Simulation summary

When YMgInTe3 [R3m] is calculated with GGA-PBE, the mean atomic volume is 34.7 Å^3/atom.

We ran r²SCAN, harmonic on ErNb₃C₄ [R-3m] and found that its lowest Γ-point optical phonon frequency (r2SCAN, negative if imaginary) is 104 cm⁻¹, its highest q = 0 phonon frequency from the analytic part of the r2SCAN dynamical matrix is 689 cm⁻¹, its ω_min at cell-doubling q-points (r2SCAN, negative if imaginary) is 68 cm⁻¹, its frequency of the most unstable phonon mode from r2SCAN (negative, or 0 if all modes are stable) is 0 cm⁻¹, its phonon cutoff frequency from r2SCAN is 689 cm⁻¹ and its average phonon frequency ⟨ω⟩ calculated with r2SCAN is 357 cm⁻¹.

When Pb₂PaO₄Cl [P4/mmm] is calculated with r²SCAN, the mean atomic volume is 17.2 Å^3/atom.

We ran HSE06+D3 on AgHg₄Te₄I [Cm] and found that its mean atomic volume is 33.2 Å^3/atom.

When rock-salt MnSe (transition: Néel) is calculated with r²SCAN linear response, mean field, the T_N^MFA (linear response) is 197 K.

We ran r²SCAN on sodalite-type Cd₄Al₆O₁₂Te and found that its crystal density is 4.28 g cm⁻³, its E_hull (compound itself excluded from the hull) is -15 meV atom⁻¹ and its energy of cohesion is 5.25 eV per atom.

When SrNiP [P6₃/mmc] is calculated with r²SCAN, the total magnetic moment per atom is 0.00 μB per atom.

We ran HSE on TlPbF₃ [R3c] and found that its calculated bandgap is 4.67 eV.